First-principles data

compound	space group	system	experiment	functional	calculated largest gap near EF [eV]	calculated E_LUMO − E_HOMO [eV]
Pb8S3SeTe4	R-3m	neutral Li interstitial, 32-atom cell	-	SG4	0.389	0.000
orthorhombic calcium titanium trioxide	Pnma	Mg_Ca, 1 in 8	undoped CaTiO3 (Pnma): band gap 3.5 eV (powder)	DFT-HSE06	4.018	4.018